Simulation summary

CdMg2SeTe2 (C222, #21)
functional: vdW-DF
theoretical min. direct gap: 0.665 eV

Ga2Sb2TeS3Se2 (P1, #1)
functional: MGGAC
theoretical min. direct gap: 2.188 eV

Sr2IrH5 (I4mm, #107)
functional: DFT-HSE06
theoretical min. direct gap: 1.230 eV

CaTa2O6 (P4/mmm, #123)
functional: DD-RSH-CAM
theoretical min. direct gap: 5.115 eV

LiCuAl2Te4 (I-4, #82)
functional: WC
theoretical min. direct gap: 1.497 eV

CdAl4P4Se (R3m, #160)
functional: DFT-HSE06
theoretical min. direct gap: 3.115 eV

HgCd3SeTe3 (P3m1, #156)
functional: DFT-HSE06
theoretical min. direct gap: 0.726 eV

RbKLi2Se2 (P4mm, #99), (110)-plane biaxial strain: +3%, cell clamped out of plane
functional: PBEsol+D3(BJ)
theoretical min. direct gap: 2.512 eV